DFT results

rubidium hexafluoronickelate(IV) (space group Fm3̄m) (biaxially strained by +3% in the (001) plane) was studied in AM05 (remark: doubtful), where its electron effective mass m* equals 4.20 m_e. Pb2TiSnO6 (space group Pmm2) (at 8 GPa) was studied in DFT-PBEsol, where its electron effective mass m* equals 1.09 m_e.